First-principles data

## Ni3Sn-type InNi₃(112̄0) surface
r²SCAN results
surface energy: 1.54 J m⁻²

## Ru3Si [Fm-3m], (111) surface
r²SCAN results
surface energy: 1.84 J m⁻²